Calculated properties

According to ωB97X-D3(BJ), the reactant complex of the gas-phase ligand exchange TaHF4 + BH3 → TaH2F3 + BH2F (singlet) has a B-F distance (bond that the reaction forms) of 3.01 Å and a B-F Mayer bond order (bond that the reaction forms) of 0.00.
At the ωB97X-D3(BJ) level, the product complex of the vapor-phase ligand redistribution GaF3 + BBr3 → GaBrF2 + BBr2F (multiplicity: singlet) shows a B-F distance (bond that the reaction forms) of 1.35 Å and a B-F Mayer bond order (bond that the reaction forms) of 1.08.